Simulation summary

formula	symmetry	system	functional	result
V3Ag2S6Te	No. 189	-	AM05	DOS near EF (about ±0.4 eV) 0.451 states/eV per atom
In3GaP4	I-42m	neutral Cu interstitial, 32-atom cell, from the pure elements	r2SCAN	ΔEf 2.0 eV